Simulation summary

Within LDA, ordered Mg2Sn0.5Ge0.5O4 (F-43m, No. 216) is found to have a mean electronic relative permittivity of 3.523, a long-wavelength refractive index (mean over directions) of 1.877 and a birefringence (extraordinary less ordinary index) of 0.000.

ordered Sn0.75Ge0.25O2 (P-4m2, No. 115) (+2% biaxial strain in the (110) plane) was studied in PBEsol (remark: doubtful), where its mean electronic relative permittivity equals 4.392 and its long-wavelength refractive index (mean over directions) equals 2.096.

cesium hexabromoniobate(V) (R-3m, No. 166) (on the lattice of CsNbCl6) was studied in PBEsol (remark: doubtful), where its mean electronic relative permittivity equals 6.477 and its long-wavelength refractive index (mean over directions) equals 2.545.

Within r²SCAN+D4, Cu3PS4 (Pmn21) is found to have a mean electronic relative permittivity of 8.653 and a long-wavelength refractive index (mean over directions) of 2.942.